the dissociation of YHCl2 into YCl2 and H in the gas phase was studied in B2GP-PLYP-D3(BJ)//ωB97X-D3(BJ) (remark: not checked against measurements), where its bond strength (BDE, 0 K) equals 2.85 eV.
the gas-phase dissociation GeCp(OH) → GeCp + OH was studied in B2GP-PLYP-D3(BJ)//ωB97X-D3(BJ) (remark: not checked against measurements), where its bond strength (BDE, 0 K) equals 4.33 eV.
the splitting of a free [CuBr]2 molecule into two separate CuBr monomers was studied in CCSD(T)//ωB97X-D3(BJ) (remark: not checked against measurements), where its bond strength (BDE, 0 K) equals 2.44 eV.
Within CCSD(T)//ωB97X-D3(BJ), the gas-phase dissociation WOS2 → WS2 + O (remark: not checked against measurements; some of this molecule's thresholds have a large triples correction; a ground state's spin is unsure) is found to have a bond strength (BDE, 0 K) of 6.58 eV.
the gas-phase dissociation SiF(NMe2)2 → Si(NMe2)2 + F was studied in PBE0-D3(BJ)//ωB97X-D3(BJ) (remark: not checked against measurements), where its bond strength (BDE, 0 K) equals 4.67 eV.
Within PBE0-D3(BJ)//ωB97X-D3(BJ), the gas-phase dissociation Ir(hfac)(C2H4)2 → Ir(C2H4)2 + hfac (hfac: hexafluoroacetylacetonato) (remark: not checked against measurements) is found to have a bond strength (BDE, 0 K) of 4.05 eV.
Within r²SCAN-D4//ωB97X-D3(BJ), the gas-phase dissociation PH2(SMe) → PH2 + SMe (remark: not checked against measurements) is found to have a bond strength (BDE, 0 K) of 2.58 eV.
Within B2GP-PLYP-D3(BJ)//ωB97X-D3(BJ), the gas-phase dissociation Al(allyl)Me2 → AlMe2 + allyl (remark: not checked against measurements) is found to have a bond strength (BDE, 0 K) of 2.89 eV.
bond scission in a free Ni(CO) molecule yielding Ni and CO was studied in PBE0-D3(BJ)//ωB97X-D3(BJ) (remark: not checked against measurements; the double hybrid and the other functionals disagree), where its bond strength (BDE, 0 K) equals 1.39 eV.
Within CCSD(T)//ωB97X-D3(BJ), PH2(NCO) → PH2 + NCO (gas phase) (remark: not checked against measurements) is found to have a bond strength (BDE, 0 K) of 3.54 eV.
Within B2GP-PLYP-D3(BJ)//ωB97X-D3(BJ), the gas-phase dissociation SiF4(thf) → SiF3(thf) + F (thf: tetrahydrofuran) (remark: not checked against measurements) is found to have a bond strength (BDE, 0 K) of 6.81 eV.
HfCl(OH)3 → HfCl(OH)2 + OH (gas phase) was studied in PBE0-D3(BJ)//ωB97X-D3(BJ) (remark: not checked against measurements), where its bond strength (BDE, 0 K) equals 5.53 eV.
the gas-phase dissociation InMe(vinyl) → InMe + C2H3 was studied in r²SCAN-D4//ωB97X-D3(BJ) (remark: not checked against measurements), where its bond strength (BDE, 0 K) equals 1.40 eV.
Within PBE0-D3(BJ)//ωB97X-D3(BJ), the gas-phase dissociation InHMe2 → InMe2 + H (remark: not checked against measurements) is found to have a bond strength (BDE, 0 K) of 2.88 eV.
Within CCSD(T)//ωB97X-D3(BJ), Be(OH)2 → Be(OH) + OH (gas phase) (remark: not checked against measurements) is found to have a bond strength (BDE, 0 K) of 5.98 eV.
Within B2GP-PLYP-D3(BJ)//ωB97X-D3(BJ), GeCl3(NSi2H6) → GeCl3 + NSi2H6 (gas phase) (remark: not checked against measurements) is found to have a bond strength (BDE, 0 K) of 3.99 eV.
the gas-phase dissociation Zn(nBu) → Zn + nBu was studied in PBE0-D3(BJ)//ωB97X-D3(BJ) (remark: not checked against measurements), where its bond strength (BDE, 0 K) equals 0.49 eV.
Within ωB97M-V//ωB97X-D3(BJ), the gas-phase dissociation InH2(OEt) → InH(OEt) + H (remark: not checked against measurements) is found to have a bond strength (BDE, 0 K) of 2.98 eV.
Within B2GP-PLYP-D3(BJ)//ωB97X-D3(BJ), TaF(OH) → TaF + OH (gas phase) (remark: not checked against measurements; a ground state's spin is unsure; spin-contaminated) is found to have a bond strength (BDE, 0 K) of 5.57 eV.
Within PBE0-D3(BJ)//ωB97X-D3(BJ), Si(CF3)4 → Si(CF3)3 + CF3 (gas phase) (remark: not checked against measurements) is found to have a bond strength (BDE, 0 K) of 3.31 eV.
Within PBE0-D3(BJ)//ωB97X-D3(BJ), the dissociation of HfCl2(NH3) into HfCl(NH3) and Cl in the gas phase (remark: not checked against measurements) is found to have a bond strength (BDE, 0 K) of 4.99 eV.
the dissociation of MoSF3 into MoSF2 and F in the gas phase was studied in B2GP-PLYP-D3(BJ)//ωB97X-D3(BJ) (remark: not checked against measurements; spin-contaminated), where its bond strength (BDE, 0 K) equals 4.78 eV.
the gas-phase dissociation Si(OMe)(OEt) → Si(OEt) + OCH3 was studied in B2GP-PLYP-D3(BJ)//ωB97X-D3(BJ) (remark: not checked against measurements), where its bond strength (BDE, 0 K) equals 4.74 eV.
Within PBE0-D3(BJ)//ωB97X-D3(BJ), the gas-phase dissociation C6F12O → (CF3)2CFCO + C2F5 (parent molecule: perfluoro(2-methyl-3-pentanone)) (remark: not checked against measurements) is found to have a bond strength (BDE, 0 K) of 3.08 eV.
the gas-phase dissociation YMeCl2 → YCl2 + CH3 was studied in r²SCAN-D4//ωB97X-D3(BJ) (remark: not checked against measurements), where its bond strength (BDE, 0 K) equals 2.72 eV.
Sn(SH)3 → Sn(SH)2 + SH (gas phase) was studied in B2GP-PLYP-D3(BJ)//ωB97X-D3(BJ) (remark: not checked against measurements), where its bond strength (BDE, 0 K) equals 1.19 eV.
the gas-phase dissociation Ge(CH2Ph)Cl3 → GeCl3 + CH2Ph was studied in PBE0-D3(BJ)//ωB97X-D3(BJ) (remark: not checked against measurements), where its bond strength (BDE, 0 K) equals 2.73 eV.
Within B2GP-PLYP-D3(BJ)//ωB97X-D3(BJ), the gas-phase dissociation CoCl2(tmeda) → CoCl2 + tmeda (tmeda: tetramethylethylenediamine) (remark: not checked against measurements) is found to have a bond strength (BDE, 0 K) of 2.40 eV.
Within r²SCAN-D4//ωB97X-D3(BJ), the dissociation of V(SiH3)Cl3 into V(SiH3)Cl2 and Cl in the gas phase (remark: not checked against measurements) is found to have a bond strength (BDE, 0 K) of 3.77 eV.
the gas-phase dissociation Hdmpd → CH3CCHC(CH2)CH3 + CH3 (parent molecule: 2,4-dimethyl-1,3-pentadiene) was studied in B2GP-PLYP-D3(BJ)//ωB97X-D3(BJ) (remark: not checked against measurements), where its bond strength (BDE, 0 K) equals 4.02 eV.
Within ωB97M-V//ωB97X-D3(BJ), the gas-phase dissociation PdCp(OH) → PdCp + OH (remark: not checked against measurements; a ground state's spin is unsure; a structure keeps a stray imaginary mode) is found to have a bond strength (BDE, 0 K) of 2.51 eV.
Within ωB97M-V//ωB97X-D3(BJ), the gas-phase dissociation BMe2(OSiH3) → BMe(OSiH3) + CH3 (remark: not checked against measurements) is found to have a bond strength (BDE, 0 K) of 4.43 eV.